Calculated properties

O_i in amorphous InGaZnO4 generated with a cooling rate of 3 K/ps (at a site where it rests at charge 0 as a peroxide ion, with O bonded to Ga at 2.06 Å, In at 2.37 Å, In at 2.44 Å, and O bonded to Ga at 1.86 Å, In at 2.44 Å) was studied in HSE06 (relaxed in HSE06) (remark: a learned potential made the glass; not checked against measurements, and a related check on crystals missed; one site in one model; includes a lasting rearrangement of the glass), where its transition level ε(0/-) measured down from the CBM equals 0.44 eV, its transition level ε(0/2-) measured from the VBM equals 1.72 eV and its transition level ε(0/-) measured from the VBM equals 2.20 eV.